With HSE06, we obtain for a scandium–tantalum defect pair (Sc_Zr–Ta_Zr) in monoclinic ZrO2 in P21/c (charge +1, spin 1/2, about C1 symmetry, nucleus: O with 1 Sc at 2.06 Å and 2 Zr at 2.07 to 2.12 Å, 2.84 Å from the atom with the most spin) an isotropic part of the ¹⁷O hyperfine tensor of -6.77 MHz, a uniaxial hyperfine constant b of the oxygen-17 nucleus (A∥ = a + 2b) of -6.84 MHz, an eQV_zz/h at the ¹⁷O nucleus of 0.87 MHz, a η_Q of 0.89, an atomic spin population (Voronoi partitioning) of 0.039 electrons and a PAW-sphere s spin population of the atom of 0.001 electrons.
With optB88-vdW//rev-vdW-DF2, we obtain for the reaction Ru(Me-amd)2(CO)2* → Ru(Me-amd)(CO)2* + Me-amd* on Ru(10-15) precovered with 5.9 Al per nm² (1.69 nm² cell, Me-amd: N,N'-dimethylacetamidinate) (remark: the same calculation in rev-vdW-DF2 missed its lab check on clean surfaces' barriers; DFT didn't follow the whole path; it binds differently on the clean surface) a transition-state destabilization relative to the clean surface, both energies referenced to the gas (positive = less stable) of 1.25 eV.
With r²SCAN molecular dynamics, we obtain for the recoil ejection of Br from the surface of reconstructed bare monoclinic HfO2(001) with 2.8 nm⁻² of O sites then each taken by 2 Br (outermost Br atom with 1 Br-Hf bond to the surface, 5.589 eV recoil along the outward surface normal, 1.06 nm² cell, 0 K, single trajectory) (remark: the fragment may still share charge with the slab where its flight was stopped) a magnetisation integrated within the Br's atomic spheres at t = 15.37 fs of 0.00 μ_B, a magnetisation integrated within the Br's atomic spheres at t = 32.37 fs of 0.00 μ_B, a magnetisation integrated within the Br's atomic spheres at t = 50.37 fs of 0.00 μ_B, a magnetisation integrated within the Br's atomic spheres at t = 71.37 fs of 0.00 μ_B, a magnetisation integrated within the Br's atomic spheres at t = 95.37 fs of 0.00 μ_B and a magnetisation integrated within the Br's atomic spheres at t = 122.37 fs of 0.30 μ_B.
With ωB97X-D3(BJ), we obtain for gaseous BMe2(Me-amd) (name: (N,N'-dimethylacetamidinato)dimethylborane) a Hirshfeld charge of the boron atom of 0.11 e, a Hirshfeld partial charge on each Me ligand of -0.13 e and a summed Hirshfeld atomic charges of the N,N'-dimethylacetamidinato ligand of 0.15 e.
With r2SCAN, we obtain for P on Si's site next to a vacancy of Si in 4H-SiC in P63mc (on the hexagonal site of Si and the quasi-cubic site of Si, net spin 2 μB at charge -1 and 1 μB at charge -2) (remark: such energies were too low in their lab check) a classical (Franck-Condon) emission energy for radiative electron capture at charge -1 of 0.38 eV, a vertical photoionisation energy for electron release from charge state -2 of 0.93 eV, a vertical photoluminescence energy for hole capture at charge -2 of 1.67 eV and a vertical optical ionization energy, hole to the valence band, initial charge state -1 of 2.22 eV.
With RPBE on r²SCAN geometries, we obtain for an iridium-for-silicon substitution in TaSi2 in P6222 (remark: not checked against measurements) a dissolution energy of Ir with elemental bulk Ir and Si as reference states of 0.77 eV.
Calculations on Sn–N bond cleavage in Sn(OH)3-NHSn(OH)3 (a cluster model of an oxidized tin nitride surface) by HF2⁻ in aqueous solution (pathway with the entering group first bound to the metal, at 1 M etchant with 3 more explicit waters) with ωB97M-V/SMD//B3LYP-D4 (remark: this method missed its lab check; includes the metal's uptake of water; the metal may hold too few waters; forms with a further bridge, which can be much lower, were left out) yield a ΔE_el(separated reactants → product complex) of -264.2 kJ/mol.
With r2SCAN, we obtain for a Zn atom (bonded to 4 O; 2.41 Å from the defect) at two interstitial H from a split H2 (charge 0; as one H on metal and a hydroxyl; the metals nearest to either H are Zn at 1.6 Å, Zn at 2.4 Å, Zn at 2.4 Å, Zn at 2.5 Å and In at 2.6 Å) in In-Zn-O in the amorphous phase (In:Zn at. ratio 1:2) (remark: not checked against measurements; a learned potential made the glass; with the core hole its sign may differ) a ΔE_B(Zn 1s, initial state) with respect to the pristine-film Zn average of 0.10 eV and an initial-state chemical shift of the Zn 1s XPS binding energy from the same atom's defect-free value of 0.09 eV.
Calculations on a recoiling Te atom in Sb2Te3 (tetradymite structure, bonded to 6 Sb, 140-atom cell at 0 K, at r2SCAN+rVV10's lattice, kicked along [-0.35 1 -0.65 0.03], 36° from pointing at a bonded neighbour, on a line that passes 0.9 Å from the Te atom 4.2 Å ahead, one trajectory after a recoil of 10.9 eV) with r2SCAN (remark: not checked against measurements) yield a stored defect energy after relaxation of 1.11 eV.
Calculations on the recoil ejection of Cu from the surface of surface obtained by adding 7.9 Cl atoms per nm² to bare Cu(100) (θ = 0° kick along the outward normal to Cu, anchored by 8 Cu-Cu and 2 Cu-Cl bonds, 1.66 Å below the highest atom, 1.01 nm² cell, 0 K) with r2SCAN (remark: this method missed its lab check on differences between elements' cohesive energies) yield a vertical dissociation energy for removing a neutral copper atom at fixed geometry of 4.24 eV.
With PBEsol on rescaled r²SCAN geometries, we obtain for a self-supporting film (orientation (111), thickness 1.69 nm) of HfN in Fm-3m (13-layer slab, Hf-terminated on both sides) (remark: this method missed its lab check on elements' work functions) a work function of 4.56 eV.
With ωB97M-V/SMD//B3LYP-D4 with no outer waters, we obtain for [CeF2(OH)(H2O)5]+ in aqueous media (triangular dodecahedral, 2S+1 = 1) a highest occupied orbital eigenvalue ε_H of -11.265 eV, a LUMO energy (may be a diffuse state) of -1.334 eV, an implicit solvation energy of -450.6 kJ/mol and a dipole moment relative to the centre of mass of 17.06 D.
Calculations on 2H-MoSe2 (space group P63/mmc) with Mn replacing 4.17% of the Mo atoms (6.7×10²⁰ cm⁻³) (bulk layered, fixed cell of the undoped crystal (r2SCAN+rVV10), periodic neutral dopants, C2v site, SOC excluded) with LAK on r²SCAN+rVV10 geometries (remark: not checked against measurements; another form is close in energy, and other methods may prefer it) yield a v_doped/v_undoped (conduction band velocity, supercell folding corrected, at the filling level for one electron per dopant) of 0.98, a conduction-band unfolding weight at the nominal Fermi energy for one electron per impurity of 81 %, a relative Mn weight in conduction-band states at the one-electron-per-dopant filling level of 0.8 % and a projected weight of the undoped conduction band on the atom to be replaced, at the level one electron per dopant would reach of 3.1 %.
With HSE06 on r²SCAN geometries, we obtain for a Ga atom (neighbours O at 1.85, 1.91, 1.92, 1.93 and 2.11 Å; nearest metal Ga at 2.82 Å; 4.23 Å from the defect) at an O vacancy (charge +1; the missing O was bonded to 1 In and 2 Ga; nearest metals In at 2.1 Å, Ga at 2.2 Å, Ga at 2.4 Å, Ga at 2.8 Å and Ga at 2.8 Å) in amorphous In-Ga oxide (In:Ga = 1:5) (remark: not checked against measurements; a learned potential made the glass; this method's Ga and In couplings were 30 to 70% too small in two measured radicals; the isotropic part lacks core polarization; this form is never the stable one in HSE06) an isotropic hyperfine coupling a_iso of gallium-69 of 46.6 MHz, a ⁶⁹Ga principal hyperfine coupling (smallest in magnitude) of 44.9 MHz, a ⁶⁹Ga hyperfine principal value (intermediate in magnitude) of 45.2 MHz and a principal value of A(⁶⁹Ga) with the largest magnitude of 49.7 MHz.
With r²SCAN+rVV10, we obtain for the band of the antisymmetric Al-O stretch of OH bonded to two Al (mixed with the bend of OH bonded to two Al; one mode per cell) at the reacting site before the step O-H* + (O)2HfCl2* → (O)3HfCl* + HCl (earlier: HfCl4 binds at O-H and loses Cl as HCl, then the grafted group loses Cl as HCl to another O-H) on hydroxylated α-Al2O3(0001) with a bridging OH density of 15.3 nm⁻² (simulation cell of 1.4 nm²) (remark: such values missed their lab check in r2SCAN+rVV10; less sure, as it couples to atoms that were held) a harmonic vibrational wavenumber ν̃ of 617 1/cm.
With r²SCAN ΔSCF on r²SCAN+rVV10 geometries, we obtain for a Ru atom (bonded to 4 O) of intact adsorbed RuO4 on TiN(111), with a full layer of NH in the places of the next N (coverage 1.08 per nm²) (remark: its lab check passed, but had no case like this; an idealized termination; its calibration, in a metal, may not carry over; a bond of the surface opens; less sure for a transition metal in a compound) a Ru 3d5/2 core-level binding energy relative to E_F (calibrated against one experimental peak) of 282.82 eV.
Calculations on gaseous Y(OiPr)2 (name: diisopropoxoyttrium) with ωB97M-V//ωB97X-D3(BJ) (remark: not checked against measurements) yield an adiabatic ionization energy (AIE) of 5.28 eV.
Calculations on m-phase HfO2 (P21/c), Mg dopant at 3.12% of cation sites, O vacancies at 1.56% (charge-compensating) and 3.12% (uncompensated) of O sites (zero pressure, one Hf31MgO61 SQS) with HSE06 (remark: not checked against measurements) yield a pseudocubic short-axis length of 5.124 Å, a pseudocubic lattice parameter b_pc, with a_pc ≤ b_pc ≤ c_pc of 5.165 Å and a longest pseudocubic axis of 5.282 Å.
Calculations on In on Bi's site in Aurivillius-phase SrBi2Ta2O9 in Cmc21 with HSE06 yield a distance between In and its nearest neighbor O in the 0 charge state of 2.13 Å, a Δr(In) from the lattice site, q = 0 of 0.27 Å, a distance between In and its nearest neighbor O in the -2 charge state of 2.44 Å and a Δr(In) from the lattice site, q = -2 of 0.34 Å.
Calculations on a calcium–titanium defect pair (Ca_Al–Ti_Al) in wurtzite AlN in P63mc (charge -1, spin 1/2, about Cs symmetry, nucleus: Ti with 4 N at 1.90 to 2.05 Å, part of the defect and with the most spin) with DD-PBE0 on HSE06 geometries (remark: transition-metal guests' couplings missed their lab check; much of the isotropic part may be the PAW potential's error; the orbital term is left out, and may be large) yield a ⁴⁷Ti isotropic hyperfine coupling constant of 36.3 MHz.
With PW6B95-D3(BJ)//ωB97X-D3(BJ), we obtain for the gas-phase protolysis PtF6 + (CH3)2NNH2 → Pt(CH3N(CH3)NH)F5 + HF (remark: the same calculation in ωB97M-V missed its lab check on activation energies; one step's saddle wasn't found in DFT; strong spin-orbit coupling is left out) an enthalpy of the singlet transition state for step 2 of 2 relative to the separated reactants at 298 K of -417.9 kJ/mol.
With PBEsol on r²SCAN geometries, we obtain for amorphous SiOCN with 11% H and one added Zn atom (charge state q = +1, electron chemical potential at midgap, average over the cells' most stable sites) (remark: not checked against measurements; the glass is a bond-switching model) an insertion energy relative to bulk Zn of 2.40 eV and an E_sol (ref. free Zn atom) of 0.82 eV.
Calculations on a C atom (bonded to 3 H and C; 2.6 Å above the adsorbate-free surface's top heavy atom; one of 2 alike) of intact adsorbed AlEt3 on β-Si3N4(0001) with 6.0 F and 6.0 NH per nm² (coverage 0.67 per nm²) with HSE06 ΔSCF on r²SCAN+rVV10 geometries (remark: not checked against measurements; at best metastable, as a reacted form is lower) yield a C 1s CLS (zero at C attached to 3 H and C in gas-phase AlEt3) of -1.17 eV.
Calculations on the reaction Al(EtCp)Cl2* → AlCl2* + (EtCp)* on Al-terminated NiAl(100) with optB88-vdW//rev-vdW-DF2 (remark: the same calculation in rev-vdW-DF2 missed its lab check) yield an E_TS relative to the gas-phase reactant of -3.35 eV.
With ωB97M-V//r²SCAN+rVV10, we obtain for the reaction Sr* + 2 F* + en(g) → Sr vacancy + SrF2(en)(g) (en = ethylenediamine) at a top Sr atom (originally bonded to 7 F) on SrF2(111) (cell area 1.29 nm²) (remark: not checked against measurements) a total reaction energy per atom removed of 5.41 eV.
Calculations on gaseous Cr(CO)4 (name: tetracarbonylchromium) with CCSD(T)//ωB97X-D3(BJ) yield a vertical ionization energy of 8.13 eV and an adiabatic electron affinity of 1.80 eV.
Calculations on the band of the O-H stretch of OH bonded to Ga and In (one mode per cell) at the reacting site before the step O-H* + MoO2Cl2 → O-MoO2Cl* + HCl on amorphous InGaZnO4 with a surface OH density of 6.9 nm⁻² (simulation cell of 1.2 nm²) with r²SCAN+rVV10 (remark: not checked against measurements; one small patch, and a learned potential made the glass) yield an absolute IR intensity A per cell (E-field perpendicular to the surface) of 14 km/mol.
Calculations on a single interstitial Rh atom in a-MgSiO3 (charge state q = +3, electron chemical potential at midgap, average over the cells' most stable sites) with r²SCAN+rVV10 on r²SCAN geometries (remark: not checked against measurements; a learned potential made the glass) yield an insertion energy relative to bulk Rh of 4.99 eV and an E_sol (ref. free Rh atom) of -0.80 eV.
Calculations on the Sn(CH3)4 + N2H4 → Sn(NH2NH)(CH3)3 + CH4 protolysis transition state in the gas phase (S = 0 pathway) with ωB97X-D3(BJ) yield an interatomic distance R(Sn-C) of the cleaving bond of 2.70 Å, a bond order (Mayer) of the Sn–C bond undergoing cleavage of 0.45, an interatomic distance R(H-N) of the cleaving bond of 1.17 Å, a bond order (Mayer) of the H–N bond undergoing cleavage of 0.57, a Sn···N separation in the nascent bond of 2.19 Å and a MBO(Sn···N) for the bond being formed of 0.57.
Calculations on the O atom (of those within 4 Å) whose 1s level changes most at an O vacancy holding one H (charge +1) in a-InGaZnO (In:Ga:Zn = 4:1:1) with LAK ΔSCF on r²SCAN geometries (remark: not checked against measurements; a learned potential made the glass; without the cell's charged background, about 0.2 eV higher per unit of positive charge; some sites include a lasting rearrangement of the glass) yield a mean shift in O 1s core-electron binding energy (ΔCEBE) across the 4 sites whose first coordination shell is 4 In, measured from the O average in the defect-free film of 0.18 eV.
With binary-encounter-Bethe (BEB) theory on Hartree-Fock orbitals with an ωB97M-V threshold, we obtain for gaseous Co(SiCl3) (name: (trichlorosilyl)cobalt) (remark: not checked against measurements) an electron-impact total ionization cross section (TICS) at 10 eV of 0.164 Å².
With TASK, we obtain for interstitial hydrogen near the interface between SiO2 and Si(001) (d = 0.4 Å from interface 1 into a-SiO2, bonding: 1 O (q = +1), 1 Si (q = -1)) (remark: one site in one model; shallow levels aren't counted; its rebonding leaves an atom further out short of a bond) a preferred charge state for a Fermi level at the Si valence-band edge of 1 e and a q(E_F = E_C), Si of -1 e.